formula; symmetry; system; lab value; functional; remark; result
CsCl-type InRh; -; -; -; MACE-MPA-0 (machine-learned potential); -; bulk modulus B0 142 GPa
magnesium metagermanate; C2/m, monoclinic; +1.5% biaxial strain in the (001) plane; -; DFT (PBE); doubtful; directional harmonic mean hole mass ⟨1/mh*⟩⁻¹ 5.875 m_e
TiY3O6; P-62m, hexagonal; +2.25% biaxial strain in the (0001) plane; -; DFT-LDA; -; total magnetic moment per atom 0.1 Bohr magnetons per atom
AlBN2; -; ultrathin sheet; -; DFT-LDA; without LO-TO splitting; highest-frequency Γ mode without LO–TO splitting 1299 cm^-1
Al4N3P; P-6m2; -; -; PBE+D3(BJ); -; "ρ_calc 2.829 g/cm^3; average nearest-neighbor distance 1.996 Å; a 3.456 Å; c-axis length 10.27 Å; ⟨dNN⟩ (Al site, 3-fold coordination) 1.996 Å"
ilmenite-type cadmium metatitanate; -; -; -; mBJ; doubtful; directional harmonic mean hole mass ⟨1/mh*⟩⁻¹ 2.097 m_e
PtTiS2Se2; P2/m, monoclinic; -; -; rev-vdW-DF2; without LO-TO splitting; highest-frequency Γ mode without LO–TO splitting 318 cm^-1
boron monophosphide; P-6m2, hexagonal; -; BP (F-43m): shear modulus 136 GPa, Young's modulus 324 GPa; rev-vdW-DF2; -; "Voigt–Reuss–Hill shear modulus 46.66 GPa; VRH-averaged elastic modulus E 114.8 GPa; elastic stiffness c11 404.0 GPa; elastic stiffness c12 111.4 GPa; elastic stiffness c13 -0.96 GPa"